Simulation summary

CdMg3O4 (Pm-3m) (+2% biaxial strain in the (001) plane) was studied in PET-OMAD-S (machine-learned potential), where its strain energy equals 6.521 meV atom⁻¹ and its average in-plane stress (tensile positive) equals 4.700 GPa. Within PET-MAD-S 1.6 (machine-learned potential), half-Heusler AuLiSb (+1.5% uniaxial strain along [110]) is found to have a strain energy of 0.396 meV atom⁻¹ and a tension-positive uniaxial stress of 0.325 GPa. A sheet of BiSBr (+0.75% biaxial strain in its plane) was studied in PBE, where its strain energy equals 0.793 meV atom⁻¹ and its mean in-plane 2D stress (positive = tensile) equals 0.430 N/m. Within PET-MAD-S 1.6 (machine-learned potential), ferroelectric orthorhombic zirconia (+2% biaxial strain in the (001) plane, other dimensions held) is found to have a strain energy of 13.11 meV atom⁻¹ and an average in-plane stress (tensile positive) of 8.508 GPa. wurtzite gallium nitride (P6_3mc) (+1% uniaxial strain along [0001]) was studied in GFN1-xTB (tight binding), where its strain energy equals 0.715 meV atom⁻¹ and its tension-positive uniaxial stress equals 1.774 GPa. Within MACE-MPA-0 (machine-learned potential), titanium dioxide-II (+1.6% uniaxial strain along [001]) is found to have a strain energy of 2.033 meV atom⁻¹ and a tension-positive uniaxial stress of 3.862 GPa. Within r2SCAN+rVV10, lead(II) oxide (Pmn2_1) (+0.75% biaxial strain in the (010) plane) is found to have a strain energy of 0.323 meV atom⁻¹ and an average in-plane stress (tensile positive) of 0.619 GPa. Within PET-OMAD-S (machine-learned potential), CaCN2 (R-3m) (+1.5% shear strain between [0001] and [1-100]) is found to have a strain energy of 0.082 meV atom⁻¹ and a shearing stress (τ) of 0.099 GPa. Within MACE-MPA-0 (machine-learned potential), Hf3N5Ti2 (R-3m) (+1% uniaxial strain along [11-20]) is found to have a strain energy of 1.123 meV atom⁻¹ and a tension-positive uniaxial stress of 3.305 GPa. Within PBEsol, tetragonal tungsten trioxide (P4/ncc) (+1.5% uniaxial strain along [110]) is found to have a strain energy of 1.424 meV atom⁻¹ and a tension-positive uniaxial stress of 3.081 GPa. CuIn5S4Se4 (Cmm2) (-4.5% uniaxial strain along [010]) was studied in PBE, where its strain energy equals 8.700 meV atom⁻¹ and its tension-positive uniaxial stress equals -2.269 GPa. Within PBEsol, GeSiTaTi (Pmmm) (-4.5% biaxial strain in the (001) plane) is found to have a strain energy of 39.49 meV atom⁻¹ and an average in-plane stress (tensile positive) of -8.748 GPa. ZrMoC2 (R-3m) (-3.6% uniaxial strain along [0001], other dimensions held) was studied in CHGNet 0.3.0 (machine-learned potential), where its strain energy equals 15.33 meV atom⁻¹ and its tension-positive uniaxial stress equals -12.26 GPa. tetragonal barium titanate (P4mm) (-3.6% biaxial strain in the (001) plane) was studied in RPBE, where its strain energy equals 17.63 meV atom⁻¹ and its average in-plane stress (tensile positive) equals -4.478 GPa. Al2GaIn3Sb6 (P-4m2) (-1% biaxial strain in the (001) plane) was studied in MACE-MPA-0 (machine-learned potential), where its strain energy equals 1.132 meV atom⁻¹ and its average in-plane stress (tensile positive) equals -0.556 GPa. Within PBEsol, hexagonal yttrium oxide (P-3m1) (+3% biaxial strain in the (11-20) plane) is found to have a strain energy of 14.23 meV atom⁻¹ and an average in-plane stress (tensile positive) of 5.822 GPa.